Computed values

alpha-vanadia, Br substituting for O (1-fold site), 1 in 20
functional: MS-B86bl
calculated widest DOS gap near the Fermi level EF: 1.846 eV
calculated energy gap between occupied and unoccupied states: 0.000 eV
measured: undoped V2O5 (Pmmn): band gap 2.1 eV

Ba3Ta2O7 (I4/mmm, no. 139), neutral Ta vacancy, 24-atom cell, from the pure elements
functional: MACE-MPA-0 (machine-learned potential)
energy of formation: 3.1 eV